DFT results

cubic CaVO$_3$ (space group No. 221), at p = 12 GPa; LDA; electronic density of states near the Fermi level (within about 0.2 eV): 0.264 states/eV per atom; electron spin polarization in an energy window around E$_F$: 7.59 %